First-principles data

Compound	System	Functional	Δz of SiH at 7.28 fs [Å]	Δz of SiH at 13.63 fs [Å]	Δz of SiH at 21.46 fs [Å]	Δz of SiH at 30.11 fs [Å]	Δz of SiH at 40.53 fs [Å]	Δz of SiH at 53.05 fs [Å]
Si(110) with a monolayer of H in on-top sites (one per top-layer Si)	recoil ejection of SiH from the surface, kick 25° from the outward normal at a random open azimuth to the group SiH as a whole, which has 3 Si-Si bonds to the surface and whose Si lies 1.22 Å below the highest atom, 1.25 nm² cell at 0 K, one trajectory after a recoil of 11.61 eV	r2SCAN molecular dynamics	0.57	1.02	1.52	2.00	2.50	3.03